First-principles data

| Formula | Symmetry | Method | Result |
|---|---|---|---|
| BaCaMg$_2$Au$_4$ | R$\bar{3}$m, No. 166 | r²SCAN | Mg–Au nearest-neighbor distance 2.76 Å; Ca–Au nearest-neighbor distance 3.00 Å; Ba–Au nearest-neighbor distance 3.44 Å |
| Ti$_3$MnIr$_4$ | P4/mmm, No. 123 | r²SCAN | Ti–Ir nearest-neighbor distance 2.67 Å; Mn–Ir nearest-neighbor distance 2.69 Å |
| BaZnAm2O5 | I4/mcm | r²SCAN | Zn–O nearest-neighbor distance 1.95 Å; Am–O nearest-neighbor distance 2.28 Å; Ba–O nearest-neighbor distance 2.90 Å |
| Tl$_2$CdCl$_4$ | Pbam, No. 55 | r2SCAN+rVV10 | Cd–Cl nearest-neighbor distance 2.58 Å; Tl–Cl nearest-neighbor distance 3.12 Å |
| Na$_2$FeTcF$_8$ | Cmmm, No. 65 | r2SCAN+U | Fe–F nearest-neighbor distance 1.89 Å; Tc–F nearest-neighbor distance 1.93 Å; Na–F nearest-neighbor distance 2.22 Å |
| K$_2$Be$_3$SiAs$_4$ | C222, No. 21 | r²SCAN | Be–As nearest-neighbor distance 2.34 Å; Si–As nearest-neighbor distance 2.36 Å; K–As nearest-neighbor distance 3.44 Å |
| LaAuO2 | P63/mmc | r²SCAN | Au–O nearest-neighbor distance 2.00 Å; La–O nearest-neighbor distance 2.44 Å |
| Ba$_2$SnBr | C2/m, No. 12 | r2SCAN+rVV10 | nearest-neighbour Sn–Sn distance 3.04 Å; Ba–Br nearest-neighbor distance 3.27 Å |
| KYCu$_2$As$_2$ | P$\bar{3}$m1, No. 164 | r²SCAN | Cu–As nearest-neighbor distance 2.39 Å; Y–As nearest-neighbor distance 3.02 Å; K–Cu nearest-neighbor distance 3.48 Å |
| GaNb4Te6Se2 | Imm2 | r2SCAN+rVV10 | Nb–Se nearest-neighbor distance 2.52 Å; Ga–Te nearest-neighbor distance 2.60 Å; Nb–Te nearest-neighbor distance 2.73 Å |
| Ca$_2$AgZn$_2$P$_3$ | P6$_3$/mmc, No. 194 | r²SCAN | Ag–P nearest-neighbor distance 2.40 Å; Zn–P nearest-neighbor distance 2.48 Å; Ca–P nearest-neighbor distance 2.97 Å |
| RuSbTe | P2$_1$, No. 4 | r²SCAN | Ru–Sb nearest-neighbor distance 2.58 Å; Ru–Te nearest-neighbor distance 2.59 Å |